Simulation summary

formula; system; functional; remark; apparent activation energy relative to the gas-phase reactant [eV]
HCOOH* → COOH* + H* on Mo(321) precovered with 7.2 Cl/nm²; simulation cell of 1.11 nm² in the surface plane; optB88-vdW//rev-vdW-DF2; "the same calculation in rev-vdW-DF2 missed its lab check on clean surfaces' barriers; the barrier may be too high, as the path starts above the reactants' lowest state; any barrier to entering the layer is left out"; -0.39
the reaction CH3CH2OH* → CH3CH2O* + H* on Ru(0001) precovered with 2.0 CH2CHCHCH2 per nm²; 1.02 nm² cell; optB88-vdW//rev-vdW-DF2; "the same calculation in rev-vdW-DF2 missed its lab check on clean surfaces' barriers; any barrier to entering the layer is left out"; -0.16